Calculated properties

At the HSE03 level, cubic aluminum phosphide shows a calculated maximum bandgap in the neighbourhood of the Fermi energy of 2.149 eV and a calculated highest occupied to lowest unoccupied eigenvalue gap of 2.149 eV. Experiment gives it a band gap of 2.45 eV (300 K, indirect).

At the revTPSS level, Sn-site In (site 1 of 2) in LiSbSn₂O₆ in R3, rhombohedral (1/6 substitution) shows a calculated maximum bandgap in the neighbourhood of the Fermi energy of 0.271 eV and a calculated highest occupied to lowest unoccupied eigenvalue gap of 0.000 eV.

According to DFT (LDA), a neutral Se-on-S antisite defect in Zn₄Se₂TeS in I-42m, tetragonal (supercell of 32 atoms) has a calculated maximum bandgap in the neighbourhood of the Fermi energy of 1.120 eV and a calculated highest occupied to lowest unoccupied eigenvalue gap of 1.120 eV.

At the LAK level, InAlSb₂ in P3m1, trigonal shows a calculated maximum bandgap in the neighbourhood of the Fermi energy of 1.022 eV and a calculated highest occupied to lowest unoccupied eigenvalue gap of 1.022 eV.

According to DFT (LDA), a neutral Pt-on-Se antisite defect (site 3 of 6) in SnPtSSe₃ in Pm, monoclinic (supercell of 24 atoms) has a calculated maximum bandgap in the neighbourhood of the Fermi energy of 0.274 eV and a calculated highest occupied to lowest unoccupied eigenvalue gap of 0.274 eV.

At the mBJ level, a neutral O monovacancy (next to 2 Ge and 1 Sn) in SnGe₂SiO₈ in P2, monoclinic (supercell of 24 atoms) shows a calculated maximum bandgap in the neighbourhood of the Fermi energy of 2.195 eV and a calculated highest occupied to lowest unoccupied eigenvalue gap of 2.195 eV.

According to PBEsol+D3, Ga₂AlSb₃ in Pm, monoclinic has a calculated maximum bandgap in the neighbourhood of the Fermi energy of 0.354 eV and a calculated highest occupied to lowest unoccupied eigenvalue gap of 0.354 eV.

At the DFT (PBE) level, Cs-site Ba in Cs₂Hg₃S₄ in Ibam, orthorhombic (25% Ba substitution) shows a calculated maximum bandgap in the neighbourhood of the Fermi energy of 1.466 eV and a calculated highest occupied to lowest unoccupied eigenvalue gap of 0.000 eV. When undoped Cs2Hg3S4 (Ibam) is measured, the band gap is 2.81 eV (direct).

According to LAK, GeSi₂N₄ in Cc, monoclinic has a calculated maximum bandgap in the neighbourhood of the Fermi energy of 4.457 eV and a calculated highest occupied to lowest unoccupied eigenvalue gap of 4.457 eV.

According to r2SCAN+rVV10, GeSb₂Se₄ in R3m, rhombohedral has a calculated maximum bandgap in the neighbourhood of the Fermi energy of 0.320 eV and a calculated highest occupied to lowest unoccupied eigenvalue gap of 0.320 eV.

According to r2SCAN+rVV10, GST124 in R3m, rhombohedral has a calculated maximum bandgap in the neighbourhood of the Fermi energy of 0.214 eV and a calculated highest occupied to lowest unoccupied eigenvalue gap of 0.214 eV.

According to DFT (PBE), a neutral In-on-Ga antisite defect in ScIn₂GaO₆ in R3, rhombohedral (supercell of 40 atoms) has a calculated maximum bandgap in the neighbourhood of the Fermi energy of 2.428 eV and a calculated highest occupied to lowest unoccupied eigenvalue gap of 2.428 eV.